crystal; space group; functional; result
Fe3Co4; I4/mmm; DFT-r2SCAN; bulk elastic modulus 203 GPa
ZrVO4; P2/c; r2SCAN+U; "highest magnetic moment on any atom 0.77 μB; saturation magnetic polarisation J_s 0.00 T; min(E_non-FM) − E_FM -1.2 meV per magnetic atom"